Simulation summary

1. (10-10)-oriented trigonal TiNb3Ru6Al2 surface (P-3m1, trigonal), 7.5 Å film: PBEsol calculated band gap 0.00 eV
2. Heusler MnNi2Sb (Fm-3m), (110) surface, 6.3 Å film: PBEsol calculated band gap 0.00 eV